Calculated properties

[DD-PBE0] a-InGaZnO4 with interstitial H, 168-atom sample no. 4, Fermi level at the conduction band minimum, against ½H2 (remark: a learned potential made the glass; the activation energy is too high, to judge by measurements; the highest saddle's energy is only estimated): sum of the lowest formation energy and the long-range migration barrier, charge +1 = 0.79 eV
[rev-vdW-DF2 on r²SCAN+rVV10 geometries] amorphous SiO2 structure of typical density obtained via bond-switching moves, reaction Si-O + NH3 → Si-NH2 + H-O of one molecule with one Si-O bond, lowest found in a search over such bonds (remark: the same calculation in r2SCAN+rVV10 missed its lab check on reaction energies; the glass is a bond-switching model): energy of the product minus that of the free molecule plus the empty glass = -0.25 eV